Simulation summary

Q: What does r2SCAN+U and HSE06 give for ZrV3O9 (Cc)?
A: The vibrational frequency with the highest IR intensity is 746 cm^-1, the maximum IR mode intensity is 2589 km/mol, the total infrared intensity is 24575 km/mol and the highest polar LO phonon frequency is 1018 cm^-1.

Task: estimate the r2SCAN+rVV10 and r2SCAN result for Ba₂YGaTe₅ (Cmc2₁, No. 36).
Answer: vibrational frequency with the highest IR intensity 136 cm^-1, maximum IR mode intensity 416 km/mol, total infrared intensity 1643 km/mol and highest polar LO phonon frequency 233 cm^-1

Q: What does r2SCAN+rVV10 and r2SCAN give for CdCON₂H₄Cl₂ (P1̄, No. 2)?
A: The vibrational frequency with the highest IR intensity is 3427 cm^-1, the maximum IR mode intensity is 1021 km/mol, the total infrared intensity is 5821 km/mol and the highest polar LO phonon frequency is 3635 cm^-1.

Q: What does DFT-r2SCAN give for SrCa₅O₆ (C2/m, No. 12)?
A: The vibrational frequency with the highest IR intensity is 242 cm^-1, the maximum IR mode intensity is 1643 km/mol, the total infrared intensity is 8204 km/mol and the highest polar LO phonon frequency is 552 cm^-1.

Task: estimate the r2SCAN+rVV10 and r2SCAN result for Sr2MgBiSb (Cmc21).
Answer: vibrational frequency with the highest IR intensity 113 cm^-1, maximum IR mode intensity 230 km/mol, total infrared intensity 1049 km/mol and highest polar LO phonon frequency 257 cm^-1

Task: estimate the DFT-r2SCAN result for Ba₂SrB₆O₁₂ (R3̄c, No. 167).
Answer: vibrational frequency with the highest IR intensity 1250 cm^-1, maximum IR mode intensity 6004 km/mol, total infrared intensity 15916 km/mol and highest polar LO phonon frequency 1516 cm^-1

Q: What does r2SCAN+rVV10 and r2SCAN give for AgScP₂Se₆ (P3̄1c, No. 163)?
A: The vibrational frequency with the highest IR intensity is 435 cm^-1, the maximum IR mode intensity is 1006 km/mol, the total infrared intensity is 2291 km/mol and the highest polar LO phonon frequency is 453 cm^-1.

Task: estimate the r2SCAN+U and PBEsol+U result for MgCo₂F₆ (R3, No. 146).
Answer: vibrational frequency with the highest IR intensity 395 cm^-1, maximum IR mode intensity 683 km/mol, total infrared intensity 2119 km/mol and highest polar LO phonon frequency 552 cm^-1

Q: What does DFT-r2SCAN give for CaIrO3-type Al₂O₃ (Cmcm, No. 63)?
A: The vibrational frequency with the highest IR intensity is 518 cm^-1, the maximum IR mode intensity is 1334 km/mol, the total infrared intensity is 4446 km/mol and the highest polar LO phonon frequency is 918 cm^-1.